First-principles data

compound	space group	case	method	remark	result	expt.
ScAgS2 (11-20) surface	R3m, No. 160	5.5 Å thick	GGA-PBEsol	-	IP 5.59 eV	-
In2Ga4P5As	Pm, No. 6	neutral P vacancy (site 5 of 5), 24-atom supercell, referenced to the pure elements	GGA-PBEsol	-	defect formation enthalpy ΔHf 2.49 eV	-
HfCoNiSi2	C2/m, No. 12	neutral Co-on-Hf antisite, supercell size: 30 atoms	r²SCAN	-	density of states within about 0.4 eV of the Fermi energy 0.489 states/eV per atom; spin polarization P close to the Fermi level 5.67 %; total spin magnetic moment of the cell 6.331 μ_B; maximum atom-resolved spin moment 1.333 μ_B	-
Ti6GaPb	P-6m2	neutral Pb-on-Ti antisite (site 2 of 2), 24-atom cell, from the pure elements	GGA-PBE	-	defect formation enthalpy ΔHf 1.32 eV	-
cinnabar-type HgTe	-	-	PBE+rVV10L	-	theoretical minimum direct band gap 0.597 eV	HgTe (F-43m): band gap = 0.0 eV (300 K)
CuAl	R-3m, No. 166	-	r²SCAN	-	density of states within about 0.2 eV of the Fermi energy 0.294 states/eV per atom; mean carrier speed at the Fermi energy 9.570 10⁵ m/s	-
Mn9Cu3C2N	P-3m1, No. 164	-	GGA-PBEsol	-	volume 10.7 Å³/atom	-
rock-salt MgTe (001) surface	-	9.0 Å thick	PET-OMat-S (machine-learned potential)	-	surface formation energy 0.27 J m⁻²	-
Mn2Fe3 (100) surface	C2/m, No. 12	3.5 Å thick	LDA	doubtful	average nearest-neighbor distance 2.184 angstrom; slab thickness d between the centres of the outermost atoms 2.286 angstrom; minimum interatomic distance 2.145 angstrom	-
rock-salt TiC	Fm-3m	(110) surface, 4.6 Å film	GGA-PBEsol	-	average nearest-neighbor distance 2.113 angstrom; slab thickness d between the centres of the outermost atoms 3.047 angstrom; minimum interatomic distance 2.076 angstrom	-
cubic La2O3	-	neutral O vacancy, supercell size: 40 atoms	HSEsol	-	theoretical max. energy gap near EF 3.668 eV; theoretical occupied-unoccupied gap 0.912 eV	La2O3 (C-form, Ia-3): optical gap = 5.6 eV (film, onset of strong absorption, UV absorption edge)
ordered NiGe0.5Si0.5	-	(001) film, film thickness ~12 Å, plane indexed on the ordered lattice, Hf replacing the outermost Ge atoms	GGA-PBEsol	-	E_vac − EF 3.45 eV	-
MgSiP2O8	Amm2	-	r²SCAN	-	theoretical max. energy gap near EF 4.350 eV; theoretical occupied-unoccupied gap 4.350 eV	-
Heusler MnRh2Ge	Fm-3m	(110) surface, 4.3 Å film	PW91	-	density of states within about 0.2 eV of the Fermi energy 0.608 states/eV per atom; spin polarization P close to the Fermi level 18.18 %; maximum atom-resolved spin moment 4.129 μ_B	-
Al2B3P5 (010) surface	Cm, No. 8	3.4 Å thick	LDA	-	electron affinity (EA) 4.36 eV	-
ordered MnSi0.5Ge0.5 (100) surface	P2_1, No. 4	13.8 Å thick	LDA	-	magnetization M 0.68 μB per atom	-